amorphous SiO$_2$ with 4.1 OH/nm², bis(ethylcyclopentadienyl)ruthenium adsorbed on a full inhibitor layer of 2,2,6,6-tetramethyl-3,5-heptanedione (enol) (bound by Hthd + OH* → C11H19O2* + H2O; 1.4 per nm²), 1.45 nm² cell, gas at 10 Pa; transition-state theory on optB88-vdW//r2SCAN+rVV10 (remark: not checked against measurements; one patch of a glass that a learned potential made; the reference layer relaxed to a lower form; the slab has a lower form; with estimated vibrations); log10 of the equilibrium site occupancy (fraction of sites) by the intact molecule at 250 °C, neglecting reactions -3.7
a-Si$_3$N$_4$ with an areal density of 4.3 per nm² for NH$_2$ and 4.3 per nm² for NH, RuO4 adsorbed on a full inhibitor layer of butylamine (bound by BuNH2 → C4H11N*; 1.7 per nm²), less one molecule per cell,, 1.16 nm² cell, gas at 10 Pa; transition-state theory on r2SCAN+rVV10 (remark: not checked against measurements; a better pose may have been missed; one patch of a glass that a learned potential made; the adsorbed precursor is ionized, so this holds only at about one per cell; the slab has a lower form; with estimated vibrations); log10 of the equilibrium site occupancy (fraction of sites) by the intact molecule at 250 °C, neglecting reactions -3.0
bare Cu(111), H2 adsorbed on a full inhibitor layer of acetic acid (bound by AcOH → C2H3O2* + ½ H2; 6.7 per nm²), 1.48 nm² cell, gas at 10 Pa; transition-state theory on optB88-vdW//r2SCAN+rVV10 (remark: r2SCAN+rVV10 missed its lab check on layers' densities and losses); log10 of the equilibrium site occupancy (fraction of sites) by the intact molecule at 250 °C, neglecting reactions -9.4
pristine Ru(0001), dichlorobis(cyclopentadienyl)hafnium adsorbed on a full inhibitor layer of aniline (bound by aniline → C6H6N* + ½ H2; 1.9 per nm²), 1.57 nm² cell, gas at 10 Pa; transition-state theory on optB88-vdW//r2SCAN+rVV10 (remark: not checked against measurements; with estimated vibrations); log10 of the equilibrium site occupancy (fraction of sites) by the intact molecule at 250 °C, neglecting reactions -3.5
pristine W(110), (cyclopentadienyl)trimethoxohafnium adsorbed on a full inhibitor layer of bis(dimethylamino)dimethylsilane (bound by SiMe2(NMe2)2 → SiC4H12N* + C2H6N*; 1.3 per nm²), 1.48 nm² cell, gas at 10 Pa; transition-state theory on optB88-vdW//r2SCAN+rVV10 (remark: not checked against measurements; with estimated vibrations); log10 of the equilibrium site occupancy (fraction of sites) by the intact molecule at 250 °C, neglecting reactions -7.8
hydroxylated m-ZrO$_2$(-111) with 4.5 bridging OH/nm², bis(tert-butylimido)bis(dimethylamido)molybdenum adsorbed, 1.33 nm² cell, gas at 10 Pa; transition-state theory on rev-vdW-DF2//r2SCAN+rVV10 (remark: not checked against measurements; includes a rearrangement of the surface); log10 of the equilibrium site occupancy (fraction of sites) by the intact molecule at 250 °C, neglecting reactions -5.7
amorphous Al$_2$O$_3$ with 7.2 OH/nm², MoCl5 adsorbed on a full inhibitor layer of phenol (bound by phenol + OH* → C6H5O* + H2O; 3.6 per nm²), 1.11 nm² cell, gas at 10 Pa; transition-state theory on optB88-vdW//r2SCAN+rVV10 (remark: not checked against measurements; one patch of a glass that a learned potential made; the slab has a lower form; with estimated vibrations); log10 of the equilibrium site occupancy (fraction of sites) by the intact molecule at 400 °C, neglecting reactions -7.1
clean (100) surface of TiN, MoF6 adsorbed on a full inhibitor layer of aniline (bound by aniline → C6H6N* + ½ H2; 4.5 per nm²), 1.78 nm² cell, gas at 10 Pa; transition-state theory on optB88-vdW//r2SCAN+rVV10 (remark: not checked against measurements; it binds more strongly between the inhibitors; the adsorbed precursor is ionized, so this holds only at about one per cell; with estimated vibrations); log10 of the equilibrium site occupancy (fraction of sites) by the intact molecule at 400 °C, neglecting reactions -4.0
amorphous HfO$_2$ with 6.7 OH/nm², dichlorobis(cyclopentadienyl)hafnium adsorbed on a full inhibitor layer of acetylacetone (enol) (bound by Hacac + OH* → C5H7O2* + H2O; 3.3 per nm²), less one molecule per cell,, 1.19 nm² cell, gas at 10 Pa; transition-state theory on HSE06-D3(BJ)//r2SCAN+rVV10 (remark: not checked against measurements; one patch of a glass that a learned potential made; with estimated vibrations); log10 of the equilibrium site occupancy (fraction of sites) by the intact molecule at 250 °C, neglecting reactions -7.3
bare Mo(110), diethylzinc adsorbed, 1.12 nm² cell, gas at 10 Pa; transition-state theory on optB88-vdW//r2SCAN+rVV10 (remark: not checked against measurements); log10 of the equilibrium site occupancy (fraction of sites) by the intact molecule at 250 °C, neglecting reactions 0.0
amorphous WO3 with 4.1 OH per nm² (a model of tungsten's native oxide), bis(acetylacetonato)dicarbonylruthenium adsorbed, 1.46 nm² cell, gas at 10 Pa; transition-state theory on rev-vdW-DF2//r2SCAN+rVV10 (remark: not checked against measurements; one patch of a glass that a learned potential made); log10 of the equilibrium site occupancy (fraction of sites) by the intact molecule at 250 °C, neglecting reactions -7.0
native copper oxide modeled as Cu$_2$O(100) with 5.6 bridging OH nm⁻², tricarbonyl(trimethylenemethane)ruthenium adsorbed on a full inhibitor layer of aniline (bound by aniline + OH* → C6H6N* + H2O; 4.2 per nm²), 1.43 nm² cell, gas at 10 Pa; transition-state theory on rev-vdW-DF2//r2SCAN+rVV10 (remark: not checked against measurements; with estimated vibrations); log10 of the equilibrium site occupancy (fraction of sites) by the intact molecule at 250 °C, neglecting reactions -10.3